Crystal	Symmetry	Functional	Remark	Pugh's ratio B/G	Longitudinal speed of sound [km/s]	Speed of sound (transverse waves) [km/s]	Mean sound velocity v$_m$ [km/s]	Debye temperature θ$_D$ [K]	Minimum lattice thermal conductivity [W m⁻¹ K⁻¹]
Ca3N	P63/mcm	r2SCAN+rVV10	metallic, and in good metals electrons carry most of the heat	1.93	4.93	2.73	3.04	294	0.61
orthorhombic Y$_2$ZrRhPt$_2$Zn$_3$	Amm2, #38	DFT (r2SCAN)	metallic, and in good metals electrons carry most of the heat	3.61	4.15	1.86	2.10	236	0.62
YCo2As2	I4/mmm	DFT (r2SCAN)	metallic, and in good metals electrons carry most of the heat	1.82	5.48	3.09	3.43	408	1.0
cubic Ba$_4$Cu$_3$O$_6$Se	Im$\bar{3}$m, #229	DFT (r2SCAN)	-	1.95	5.11	2.82	3.15	362	0.90
tetragonal LaNiSi$_3$	I4mm, #107	DFT (r2SCAN)	metallic, and in good metals electrons carry most of the heat	1.57	6.19	3.63	4.03	467	1.1
orthorhombic Zr$_3$Pt$_3$ZnAl$_2$	Amm2, #38	DFT (r2SCAN)	metallic, and in good metals electrons carry most of the heat	3.04	4.81	2.30	2.59	296	0.77
monoclinic Sr$_8$In$_2$Sn	C2/m, #12	DFT (r2SCAN)	metallic, and in good metals electrons carry most of the heat	1.56	3.11	1.83	2.03	175	0.32
tetragonal LaRhGa$_4$Ge$_2$	P4/mmm, #123	DFT (r2SCAN)	metallic, and in good metals electrons carry most of the heat	3.05	4.30	2.06	2.31	258	0.66